Simulation summary

1. Cs3Rb2(O2)4 (space group C2/m): HSE06 hybrid DFT calculated band gap in one spin channel 4.75 eV
2. LaNi2GaAs (space group P4/nmm): r2SCAN meta-GGA R(450 nm) 41 %, R(550 nm) 44 %, R(633 nm) 45 %, R(650 nm) 47 %
3. Zr4VN4 (space group I4/m, No. 87): r2SCAN meta-GGA formation energy per atom -1.6 eV per atom
4. Li2Ba2CeO5 (space group C2/m): r2SCAN meta-GGA d_NN(Li–O) 1.84 Å, d_NN(Ce–O) 2.18 Å, d_NN(Ba–O) 2.65 Å